At the HSE06 ΔSCF on r2SCAN+rVV10 geometries level, a surface Al atom (bonded to 3 O and H; 0.3 Å above the adsorbate-free surface's top heavy atom) beside intact adsorbed BH3 on bare α-Al2O3(0001) (coverage 0.73 per nm²) (remark: its lab check passed, but had no case like this) shows a core-level Al 2p3/2 binding-energy shift (relative to the substrate's own line) of 0.33 eV.